Q: What does LC-ωPBE-D3(BJ)/SMD//B3LYP-D4 give for aqueous Ge-Si scission with HF2⁻ as the etching species (GeH(SiH3)(OH)-SiH3 cluster for SiGe) (3 extra explicit H2O, [etchant] = 1 M, direct route, no adduct) (remark: this method missed its lab check)?
A: The Gibbs energy of the reactant complex relative to the separated reactants (25 °C) is 22.8 kJ/mol, the Gibbs energy of the transition state relative to the separated reactants (Ge-F forms, Ge-Si breaks and H transfer, 25 °C) is 156.0 kJ/mol and the Gibbs energy of the product complex relative to the separated reactants (25 °C) is 1.8 kJ/mol.

Task: estimate the LC-ωPBE-D3(BJ)/SMD//B3LYP-D4 result for the aqueous cleavage of the Si-O bond of Si(OH)2-O in the ring Si(OH)2O(Si(OH)2O)2 (a cluster model of strained SiO2) by H3PO4 (3 further explicit waters, etchant at 1 mol/L, associative path) (remark: this method missed its lab check).
Answer: Gibbs energy of the reactant complex relative to the separated reactants (25 °C) 4.0 kJ/mol, Gibbs energy of the first transition state relative to the separated reactants (Si-O forms and H transfer, 25 °C) 70.7 kJ/mol, Gibbs energy of the intermediate relative to the separated reactants (adduct, 25 °C) 47.5 kJ/mol, Gibbs energy of the second transition state relative to the separated reactants (Si-O breaks and 3 H transfers, 25 °C) 69.5 kJ/mol and Gibbs energy of the product complex relative to the separated reactants (25 °C) 23.8 kJ/mol